Calculated properties

Formula, Symmetry, Case, Theory, Remark, Result
alpha-quartz GeO2, -, "P_Ge, 1 of 9 replaced", LDA, doubtful: it includes the strain energy of another functional's geometry, substitution energy E_sub 0.3 eV
Ga2Al2NP3(11-20) slab, R3m, thickness t = 3.7 Å, r2SCAN+D3(BJ), -, EA 3.4 eV